Computed values

We ran DFT (PBEsol) on Ti diffusion in bulk fcc Rh (remark: the same calculation in r2SCAN missed its lab check) and found that its migration barrier of the Ti_Rh–V_Rh complex is 2.11 eV.